DFT results

## orthorhombic Hf0.5Zr0.5O2(100) on amorphous SiO2, O vacancy (charge -2; 5.9 Å into the orthorhombic Hf0.5Zr0.5O2 from the interface; nearest its centre are Zr at 1.8 Å, Zr at 2.0 Å and Hf at 2.1 Å) in a stack
PBEsol on HSE06 geometries results
remark: atoms' shifts narrowly missed their lab check; one small model of the interface; the alloy is an ordered stand-in
initial-state Zr 3d BE with the defect minus that without it, for one atom 1.8 Å from the defect center: -0.67 eV
initial-state Zr 3d BE with the defect minus that without it, for one atom 2.0 Å from the defect center: -1.09 eV
initial-state Hf 4f BE with the defect minus that without it, for one atom 2.1 Å from the defect center: -0.38 eV
initial-state O 1s BE with the defect minus that without it, for one atom 2.4 Å from the defect center: -0.11 eV
initial-state O 1s BE with the defect minus that without it, for one atom 2.6 Å from the defect center: 0.02 eV
initial-state O 1s BE with the defect minus that without it, for one atom 2.7 Å from the defect center: -0.13 eV